compound; symmetry; system; method; result
Ni2Sn3; P-3m1; -; r2SCAN meta-GGA; density of states within about 0.4 eV of the Fermi level 0.518 states/eV per atom
RhLi2Ga; P21/m; -; r2SCAN meta-GGA; density of states within about 0.4 eV of the Fermi level 0.355 states/eV per atom
Cu3AsS4; P-43m; -; r2SCAN meta-GGA; density of states within about 0.4 eV of the Fermi level 0.335 states/eV per atom
Pd3Pb; Pm-3m; -; r2SCAN meta-GGA; density of states within about 0.4 eV of the Fermi level 0.460 states/eV per atom
LaCoGe2Si; I4mm; -; r2SCAN meta-GGA; density of states within about 0.4 eV of the Fermi level 0.359 states/eV per atom
Ir4CoPtNi2; P-4m2; superlattice period 2 + 2; HSE12s+SOC; density of states within about 0.4 eV of the Fermi level 0.600 states/eV per atom
HfVSe4; P-3m1; superlattice period 2 + 2; r²SCAN+SOC; "density of states within about 0.4 eV of the Fermi level 0.405 states/eV per atom; largest spin moment on one atom 1.454 μB; largest orbital moment on one atom, in size 0.034 μB"
AgIn2; P63/mmc; -; DFT-LDA; density of states within about 0.4 eV of the Fermi level 0.357 states/eV per atom
BaSrNi2Zn2Ge4; C222; -; DFT-LDA; density of states within about 0.4 eV of the Fermi level 0.503 states/eV per atom
Mg2CoCd3; R-3m; -; r2SCAN meta-GGA; "density of states within about 0.4 eV of the Fermi level 0.389 states/eV per atom; spin polarisation near the Fermi level -37.56 %; largest spin moment on one atom 1.847 μB"
TiNbAl2; P4/mmm; superlattice period 2 + 2; DFT (PBEsol); "density of states within about 0.4 eV of the Fermi level 0.684 states/eV per atom; Young's modulus (Hill average) 174.5 GPa; elastic constant C11 272.1 GPa; elastic constant C12 49.56 GPa; elastic constant C13 93.66 GPa; elastic constant C33 211.3 GPa"
Hf2Zr2C2SeS; P3m1; superlattice period 2 + 2; N12; density of states within about 0.4 eV of the Fermi level 0.193 states/eV per atom
ReWTe4; P-6m2; 1 + 1 superlattice; r2SCAN meta-GGA; "density of states within about 0.4 eV of the Fermi level 0.295 states/eV per atom; spin polarisation near the Fermi level 53.60 %; largest spin moment on one atom 0.866 μB"
MnFe3Co3Pt; Pmm2; superlattice period 1 + 1; MGGAC; "density of states within about 0.4 eV of the Fermi level 0.548 states/eV per atom; spin polarisation near the Fermi level -49.04 %; largest spin moment on one atom 3.342 μB"
Zr4CoIr; I422; -; DFT (PBEsol); density of states within about 0.4 eV of the Fermi level 1.207 states/eV per atom
HgSbAs; R3m; -; HSE06 hybrid DFT; density of states within about 0.4 eV of the Fermi level 0.262 states/eV per atom